First-principles data

Within optB88-vdW//rev-vdW-DF2, the net deposition reaction WF6 (g) + 3⁄2 CH3OH (g) -> W (s) + 3⁄2 CO (g) + 6 HF (g) (remark: this method missed its lab check, putting depositions too far uphill) is found to have a ΔE_rxn (electronic) of 5.46 eV, a Gibbs free energy of reaction at 200 °C and 1 bar partial pressure of each gas of 1.81 eV, a Gibbs free energy of reaction at 300 °C and 1 bar partial pressure of each gas of 1.12 eV and a Gibbs free energy of reaction at 400 °C and 1 bar partial pressure of each gas of 0.42 eV.
Within HISS, interstitial H in amorphous In-Sn-Zn oxide (In:Sn:Zn = 1:1:1) (remark: a learned potential made the glass; not checked against measurements) is found to have a standard deviation across samples of the (+1/-1) charge transition level, using the most stable site for each charge state (hydride only for charge -1) of 0.13 eV.
Within transition-state theory on HSE06-D3(BJ) on r2SCAN+rVV10 geometries, one He atom on a free-standing trigonal-prismatic (1H) MoSe2 monolayer with one upper-plane Se atom exchanged for O (remark: not checked against measurements; rough, by a factor of ten or more; no tunnelling) is found to have a base-10 logarithm of the membrane-crossing rate per opening in s⁻¹ from the gas phase at 1 bar and 25 °C of -74.1 and a base-10 logarithm of the membrane-crossing rate per opening in s⁻¹ from the gas phase at 1 bar and 400 °C of -29.1.
An O atom (bonded to 4 Zn; 3.47 Å from the defect) at interstitial H (charge -1; as H on metal; nearest metals Zn at 1.6 Å, Zn at 1.8 Å, Zn at 2.7 Å, Zn at 3.0 Å and Ga at 3.1 Å) in amorphous InGaZnO_x (In/Ga/Zn molar ratio 1/1/4) was studied in LAK on r2SCAN geometries (remark: such values missed their lab check; a learned potential made the glass; usually not the lowest form at this charge), where its ¹⁷O QCC (C_Q) equals 1.55 MHz.
Within ωB97M-V//r2SCAN+rVV10, the ligand transfer O* + COCl2 → O-COCl* + Cl*, which hands Cl to a top Zr atom (originally bonded to 6 O) on clean monoclinic ZrO2(-111) surface (1.33 nm^2 surface supercell) (remark: not checked against measurements) is found to have an adsorption energy of the unreacted molecule (negative = exothermic) of -0.91 eV and an energy of the product relative to the separated reactants of -3.07 eV.
Al on Hf's site next to Ti on Hf's site in HfZrO4 (Pc) (polar orthorhombic phase, Hf and Zr in alternate (001) planes, charge 0, spin 1/2, about C1 symmetry, nucleus: Hf with 7 O at 2.05 to 2.30 Å, 3.61 Å from the atom with the most spin) was studied in PBEsol on HSE06 geometries (remark: a lower, rearranged state exists; the isotropic part lacks core polarization), where its isotropic hyperfine coupling constant of ¹⁷⁷Hf equals -8.98 MHz and its ¹⁷⁷Hf dipolar HFC A_dip (A∥ = A_iso + 2A_dip) equals 0.42 MHz.
Within ωB97M(2) with measured sublimation enthalpies and rev-vdW-DF2's formation energy of the solid, the reaction Cu(hfac)(vtms)(g) + [Al(N(CH3)2)3]2(g) → CuAl(s) + Al(N(CH3)2)2(hfac)(g) + vtms(g) + 2 HN(CH3)2(g) + 2 CH3NCH2(g) (hfac: hexafluoroacetylacetonate, vtms: vinyltrimethylsilane, SiC5H12) (remark: the same calculation in ωB97M-V missed its lab check) is found to have a heat of reaction at 298 K (ΔH) of 3.55 eV.
A Ga atom (bonded to 4 O; to 5 O without the defect; 2.38 Å from the defect) at an O vacancy (charge 0; the missing O was bonded to 1 In, 1 Ga and 2 Zn; nearest metals Zn at 1.6 Å, Zn at 1.7 Å, In at 2.2 Å, Ga at 2.4 Å and Zn at 2.8 Å) in amorphous InGaZnO_x (In/Ga/Zn molar ratio 1/3/6) was studied in r2SCAN (remark: such values missed their lab check; a learned potential made the glass), where its C_Q(⁷¹Ga) equals 33.0 MHz and its quadrupole asymmetry parameter η equals 0.14.
the gas-phase dissociative ionization e⁻ + SbMe2(OiPr) → SbMe2 + OiPr⁺ (rearranged) + 2 e⁻ was studied in CCSD(T)//ωB97X-D3(BJ) (remark: not checked against measurements), where its 0 K thermochemical threshold energy equals 8.81 eV.
Within r2SCAN+rVV10, aniline adsorbed on Cu(100), with half a layer of Cl in fourfold hollows (c(2×2)) (molecular adsorption, coverage 0.99 nm⁻²) is found to have a sum of the net atomic Bader charges over the adsorbate of 0.13 e and a work function shift upon adsorption of -0.09 eV.
Within HSE06 ΔSCF on r2SCAN+rVV10 geometries, an O atom (bonded to H and C, and to Ti of the surface; donating an H bond to F) of intact adsorbed EtOH on fluorinated anatase TiO2(101), with 5.2 terminal F and 5.2 bridging F per nm² (coverage 0.86 per nm²) (remark: not checked against measurements) is found to have an O 1s binding energy shift referenced to O bonded to H and C in gaseous ethanol of 0.97 eV.
An O atom (bonded to 1 Ga and 3 Zn; 2.88 Å from the defect) at an O vacancy holding two H (charge +2; as one H on metal and a hydroxyl; the missing O was bonded to 3 In and 1 Zn; nearest metals In at 2.0 Å, Zn at 2.3 Å, In at 2.4 Å, In at 2.8 Å and Zn at 2.8 Å) in amorphous InGaZnO_x (In/Ga/Zn molar ratio 2/1/3) was studied in HSE06 on r2SCAN geometries (remark: such values missed their lab check; a learned potential made the glass; the sign means little, as η is near 1), where its ¹⁷O QCC (C_Q) equals 2.79 MHz.
A S–Zn defect pair (S_N–Zn_Ga) in wurtzite GaN (P6_3mc) (charge 0, Cs symmetry, local vibrational mode: the 2nd highest of 3, in a phonon gap) was studied in r2SCAN (remark: its lab check passed, but had no case like this), where its harmonic frequency shift Δω for ³⁴S relative to ³²S at the defect's sulfur site equals -9.3 1/cm.
the reaction cyclo[CH(SiH3)CHCHCHCH]* → cyclo[CH(SiH2)CHCHCHCH]* + H* on Si-terminated Mo5Si3(110) was studied in rev-vdW-DF2 (remark: not checked against measurements), where its reaction energy relative to isolated adsorbed species, without coadsorbate interactions equals -0.86 eV.
Within RPBE on r2SCAN geometries, Sb replacing C in Mo2C (Pbcn) (remark: not checked against measurements) is found to have a Sb impurity formation energy, referenced to bulk Sb and diamond of 7.14 eV.
the reactant complex of the gas-phase silylation NiCl2 + Si2Cl6 → Ni(SiCl3)Cl + SiCl4 (triplet) was studied in ωB97X-D3(BJ), where its distance between the Si and Cl atoms that become bonded in the reaction equals 3.13 Å and its MBO(Si–Cl) for the bond formed during the reaction equals 0.12.
Within r2SCAN+rVV10, monoclinic (P21/c) HfO2 with Ba on 6.25% of the cation sites and W on 6.25% of the cation sites (stress-free, one quasi-random Hf28Ba2W2O64 cell) (remark: not checked against measurements) is found to have a calculated band gap Eg (counting any defect levels) of 2.86 eV.
A Zn atom (neighbours O at 1.94, 2.02 and 2.04 Å; nearest metal Zn at 2.61 Å; 2.03 Å from the defect) with the most spin in its sphere at an O vacancy holding one H (charge 0; as H on metal; the missing O was bonded to 1 Ga and 3 Zn; nearest metals Ga at 2.0 Å, Zn at 2.0 Å, Zn at 2.3 Å, Zn at 2.4 Å and Ga at 3.6 Å) in a-GaZnO (Ga:Zn = 1:2) was studied in r2SCAN (remark: not checked against measurements; a learned potential made the glass; the isotropic part lacks core polarization; this form is never the stable one in HSE06), where its isotropic ⁶⁷Zn hyperfine coupling constant equals 379 MHz, its principal value of A(⁶⁷Zn) with the smallest magnitude equals 367 MHz, its intermediate-magnitude ⁶⁷Zn A-tensor principal component equals 367 MHz and its largest-magnitude ⁶⁷Zn A-tensor principal component equals 405 MHz.
a germanium vacancy close to the Ge(001)/HfO2 interface (in Ge, d = 1.8 Å from interface 1 (top Ge(001) face/HfO2), site CN = 4 (Ge)) was studied in HISS (remark: one site in one model; includes a wider rearrangement of the stack; not converged with the cell's size; the same calculation in HSE06 missed its lab check), where its effective electron correlation energy, U_eff, of the defect in charge state 0 equals -2.12 eV, its effective electron correlation energy, U_eff, of the defect in charge state -1 equals 0.34 eV, its effective electron correlation energy, U_eff, of the defect in charge state -2 equals 1.92 eV and its effective electron correlation energy, U_eff, of the defect in charge state -3 equals -1.09 eV.
The recoil ejection of MoCl from the surface of clean Mo(110) + 7.2 Cl/nm² (single trajectory, E_recoil = 10.42 eV, whole-group kick of MoCl (shared ligands counted) outward along the normal, 10 Mo-Mo + 1 Mo-Cl + 2 Cl-Mo anchoring bonds, Mo depth 1.90 Å below the highest atom, 0.84 nm² cell at 0 K) was studied in r2SCAN molecular dynamics, where its MoCl kinetic energy perpendicular to the surface at 14.59 fs equals 9.07 eV, its MoCl kinetic energy perpendicular to the surface at 30 fs equals 6.58 eV, its MoCl kinetic energy perpendicular to the surface at 44.56 fs equals 5.11 eV, its MoCl kinetic energy perpendicular to the surface at 67.12 fs equals 3.77 eV, its MoCl kinetic energy perpendicular to the surface at 88.94 fs equals 2.75 eV and its MoCl kinetic energy perpendicular to the surface at 115.12 fs equals 1.84 eV.
Within r2SCAN+rVV10 on r2SCAN geometries, an Co atom dissolved interstitially in amorphous ZnSnO3 (q = +2, midgap Fermi level, mean over the most stable site in each supercell) (remark: not checked against measurements; a learned potential made the glass; charge or spin leaves the guest in some cells) is found to have a formation energy in the Co-rich limit (bulk Co reference) of -1.83 eV and a solution energy relative to a free Co atom of -6.73 eV.
a wurtzite Al0.67Sc0.33N(0001) capacitor with short-circuited Pt(111) electrodes (8 cation planes thick, ordered alloy with zigzag chains of the rarer cation, fcc Pt strained to fit the film, abrupt single-domain model, with Al in place of the metal of the electrode's first plane at its top interface, at the top electrode) was studied in PBEsol with a finer k-mesh on r2SCAN+rVV10 geometries (remark: the same calculation in r2SCAN+rVV10 missed its lab check; an electrode reconstructed; includes any change in the interface's bonding), where its electron barrier with polarization pointing away from the electrode minus that with it pointing toward the electrode equals 0.67 eV.
A neutral Ge atom on Ga's site in GaP(001)-2×2:H (one H per dimer, 1.18 nm² cell) was studied in HSE06-D3(BJ)//r2SCAN+rVV10 (remark: r2SCAN+rVV10 missed its lab check), where its segregation energy from the tenth atomic layer to the second atomic layer (negative if favourable) equals -0.48 eV, its segregation energy from the tenth atomic layer to the fourth atomic layer (negative if favourable) equals -0.10 eV, its segregation energy from the tenth atomic layer to the sixth atomic layer (negative if favourable) equals -0.04 eV and its segregation energy from the tenth atomic layer to the eighth atomic layer (negative if favourable) equals -0.03 eV.
The copper impurity atom on the (111) facet of Rh (Fm-3m) (substitutional Cu in the Rh edge row of a close-packed step (type B, triangular microfacet), Cu–Cu spacing 8.0 Å along the step, unreconstructed vicinal (332) with 12.3 Å terraces) was studied in PBEsol (remark: converged only to about 0.04 eV), where its WF shift vs. the pristine surface equals 0.05 eV.
Within BEEF-vdW on rev-vdW-DF2 geometries, an ordered monolayer of the carboxylic acid C9H18O2 (R-COOH → RCOO* + ½ H2, R = octyl) on unmodified tantalum (110) (5.21 molecules/nm², 2 per cell) (remark: this kind of calculation missed its lab check; such changes were mostly too negative; a carboxylate has bent over, and binds through its carbon too) is found to have a work function difference (coated minus uncoated) of -1.19 eV.
Within rev-vdW-DF2, substitutional Sn at the Si site 3.4 Å below the Si/Ti-terminated TiSi(210) surface (in the b < c < a setting) (remark: this method missed its lab check on pure metals) is found to have an E_sub (Sn replacing Si, solid α-Sn and solid Si references) of 2.00 eV and an impurity segregation energy, E(this site) − E(same site type 5.0 Å deep) of 0.11 eV.
Mn at an interstitial site in Ga3AlP4 (P-43m) (atomically ordered alloy) was studied in r2SCAN with HSE06 band edges (remark: a lower state may be missing; such peaks were too low in GaN), where its luminescence band maximum for radiative capture of a hole by the defect with charge +1 equals 1.03 eV.
A surface N atom (bonded to 2 Ti; accepting an H bond from O; level with the adsorbate-free surface's top heavy atom) beside reacted O3 (split into HO2 (with H from the slab, on Ti) and O (on Ti)) on TiN(111), with a full layer of NH in the places of the next N (coverage 1.08 per nm²) was studied in r2SCAN on r2SCAN+rVV10 geometries (remark: an idealized termination; other products may be lower), where its N Bader charge (ground state) equals -1.30 e and its final-state Bader charge of N, including the core-hole charge equals -1.17 e.
a 3-layer stack of α-In2Se3-type In2S3 (fourfold side down) in AbBcA BcCaB CaAbC stacking (stacking order: bottom → top, anions: uppercase) was studied in r2SCAN+rVV10, where its lattice parameter fixed to that of the isolated monolayer equals 3.868 Å.
Within r2SCAN, an Al–W defect pair (Al_Hf–W_Hf) in monoclinic HfO2 (P2_1/c) (charge state +1) (remark: such values missed their lab check, which had only other elements) is found to have an initial-state Hf 4f core-level shift ΔEB with respect to the perfect crystal for the atom at 3.1 Å from the defect centre of 0.49 eV, an initial-state Hf 4f core-level shift ΔEB with respect to the perfect crystal for the atom at 4.2 Å from the defect centre of 0.03 eV and an initial-state Hf 4f core-level shift ΔEB with respect to the perfect crystal for the atom at 5.2 Å from the defect centre of 0.40 eV.
Within RPBE on rescaled r2SCAN geometries, a freestanding 3.1-nm-thick (110)-oriented thin film of ScAl (Pm-3m) (13 atomic layers thick, [001] transport direction, T = 300 K) (remark: not checked against measurements) is found to have a width-normalized ballistic conductance of 15.6 G₀/nm, a ballistic conductance per unit area of 0.387 ×10¹⁵ S/m², a ballistic conductance per area normalized to the bulk value of 1.02 and a conductivity normalised by its bulk value at the same constant τ of 0.925.
a near-interface Si-O bond in HfO2/SiO2 on Si(110) (1.0 Å into the amorphous SiO2 from interface 1, the upper (110) face of Si against SiO2, total charge 0, reaction: among the atoms of Si-O + H2, a step that breaks H-H and forms O-H and Si-H) was studied in HSE06 (remark: one path at one site in one model; a more direct path may be much lower; may include a change elsewhere in the stack; not checked against measurements), where its Ea,rev equals 0.45 eV.